Computed values

B2GP-PLYP-D3(BJ)//ωB97X-D3(BJ) predicts that the gas-phase dissociative electron attachment e⁻ + Fe(CO)3(PF3) → Fe(CO)2(PF3)⁻ + CO (remark: not checked against measurements; the double hybrid and the other functionals disagree; a ground state's spin is unsure; spin-contaminated; an electronic state is unsure) has a minimum energy thermochemically required for the reaction at 0 K of 1.63 eV. r²SCAN ΔSCF on r²SCAN+rVV10 geometries predicts that an F atom (bonded to C, and to Ir of the surface) of intact adsorbed CF3 on Ir(111) slab with a p(2×2) array of O adatoms in threefold fcc positions (¼ monolayer) (at a coverage of 0.98/nm²) (remark: not checked against measurements; a bond of the surface opens) has a F 1s binding energy shift relative to F bonded to H in gas-phase HF (work function of the adsorbate-free surface added) of -3.21 eV, a F 1s BE shift, initial-state part (adsorbate-free surface WF added, reference: F bonded to H in gas-phase HF) of 1.49 eV and an electronic relaxation part of the work-function-corrected fluorine 1s XPS shift vs. F attached to H in HF vapour (Φ of the adsorbate-free surface added) of -4.70 eV. PW6B95-D3(BJ)//ωB97X-D3(BJ) gives the gas-phase pre-insertion complex of AlH(CH3)2 and SiHCl leading to Al(SiH2Cl)(CH3)2 (in the singlet electronic state) (remark: not checked against measurements) an enthalpy at 298 K with respect to the infinitely separated reactants of -115.5 kJ mol⁻¹. HSE06 (partly with r²SCAN force constants) + T-matrix and Boltzmann transport predicts that Cr_In in cubic InAs in F-43m, no. 216 (charge state +1, 2 unpaired electrons, free-carrier scattering neglected) (remark: the same calculation in r2SCAN missed its lab check on dopants that give free carriers; the defect's scattering is probably a little low; leaves out scattering by the defect's spin or reorientation) has a n_defect for a 10% reduction in κL at 300 K of 1.3e+19 per cm³ and a n_defect for a 50% reduction in κL at 300 K of 1.9e+20 per cm³. r²SCAN+rVV10 predicts that AlN in the NaCl (B1) structure containing 25% beryllium and 25% germanium on the metal sites (fully relaxed Al24Be12Ge12N48 supercell, one special quasi-random structure) has a volume per cation of 16.58 Å^3. GGA-PBEsol gives HfO2:Ti (12.5 cat%) in the monoclinic P21/c phase (εxx = εyy = +2% referred to the polar phase's (001) plane, this phase's own lowest-energy orientation, one SQS realization, Hf28Ti4O64) (remark: not checked against measurements) an energy relative to the polar o-phase (Pca2_1) film of -90.8 meV per formula unit. GGA-PBEsol gives Re_6 cluster supported on a MoS2 monolayer (lowest-energy isomer identified, without surface reaction) (remark: the same calculation in r2SCAN+rVV10 missed its lab check; rests on an intact structure that is metastable against reacting with the surface) a dissociation energy into adsorbed 3-atom and 3-atom clusters of 5.56 eV. r²SCAN on r²SCAN+rVV10 geometries gives a surface Ta atom (bonded to 10 Ta, and to F of the adsorbate; level with the adsorbate-free surface's top heavy atom; one of 5 alike) beside reacted ClF3 (split into Cl (on Ta) and 3 × F (on Ta)) on bare Ta(110) (coverage 0.81 per nm²) (remark: other products may be lower) an initial-state Bader charge of Ta (no core hole) of 0.11 e, a final-state Bader charge of Ta, including the core-hole charge of -0.56 e and a spread of the Ta 4f7/2 initial-state shifts across like atoms (highest minus lowest) of 0.14 eV. HSE gives the N_O-Ag_Zn associate in wurtzite ZnO (charge +2, spin 1, about Cs symmetry, nucleus: O with 4 Zn at 1.90 to 2.01 Å, 2.86 Å from the atom with the most spin, mean of 2 alike) an isotropic part of the ¹⁷O hyperfine tensor of -4.38 MHz, an anisotropic ¹⁷O hyperfine coupling constant b (A∥ = a + 2b) of -1.65 MHz, a ¹⁷O CQ of -1.53 MHz, an electric field gradient asymmetry parameter of 0.77, a Voronoi spin population of the atom of 0.020 electrons and an integrated s spin density inside the atomic PAW sphere of 0.001 electrons. r²SCAN predicts that SnS-type Janus monolayer SnSiTe2 having Si–Te atoms on the top face and Sn–Te atoms on the bottom face (uniform P reversal, clamped lattice) (remark: not checked against measurements; the gap closes away from the polar form, so it's sensitive to the k-mesh) has an energy barrier for polarization reversal of 340.47 meV per 4-atom cell. ωB97M-V//r²SCAN+rVV10 gives OH adsorbed on hydroxylated monoclinic ZrO2(-111), with 2.3 terminal OH, 2.3 bridging OH and 2.3 H2O per nm² (coverage 0.75 per nm², intact) (remark: not checked against measurements) an E_slab+ads − E_slab − E_ads,free of -1.04 eV. B3LYP-D4/C-PCM predicts that the intermediate in the aqueous cleavage of the Si-Si bond of SiH3-SiH3 (a cluster model of silicon) by HF (6 further explicit waters, etchant at 1 mol/L, associative path; at this point: adduct) has a r(Si–Si_leaving) of 2.348 Å, a length of the new Si-F bond of 1.891 Å and an angle of the new bond relative to the bond to the leaving group of 92 °. PBEsol (partly with r²SCAN force constants) + T-matrix and Boltzmann transport gives Pb on In's site in ZnInGaO4 in R3m (ordered model, charge +1, no free-carrier scattering, 1e20 defects/cm³, averaged over directions) (remark: the same calculation in r2SCAN missed its lab check on dopants that give free carriers; the defect's scattering is probably a little low; the real, disordered material conducts heat much less well) a lattice thermal conductivity at 300 K with defect scattering from force-constant changes only of 22.2 W/m-K. r²SCAN+rVV10 gives acetylacetone (enol) adsorbed on Cu(100), with half a layer of Cl in fourfold hollows (c(2×2)) (coverage 0.99 per nm², intact) a q_ads (Bader, net) of 0.00 e and a change in work function on adsorption (ΔΦ) of 0.04 eV. LAK on r²SCAN geometries predicts that an O atom (bonded to 4 In; 2.92 Å from the defect) at an O vacancy (charge +2; the missing O was bonded to 1 In, 1 Ga and 1 Zn; nearest metals In at 2.3 Å, Zn at 2.7 Å, Zn at 2.7 Å, Ga at 3.2 Å and Ga at 3.4 Å) in amorphous In-Ga-Zn-O (In:Ga:Zn = 4:2:3) (remark: such values missed their lab check; a learned potential made the glass; includes a lasting rearrangement of the glass) has a ¹⁷O quadrupolar coupling constant C_Q of 2.73 MHz. r²SCAN+rVV10 gives the band of the N-H stretch of weakly hydrogen-bonded NH bonded to two Si (one mode per cell) at the reacting site after the step N-H* + Ru(EtCp)(dmpd) → N-Ru(EtCp)* + Hdmpd (dmpd = 2,4-dimethylpentadienyl) on β-Si3N4(0001) with 6.0 NH2/nm² and 6.0 NH/nm² (1.5 nm² surface cell) (remark: not checked against measurements; the product may have lower forms) a surface-normal component of the infrared intensity per cell of 7.7 km/mol.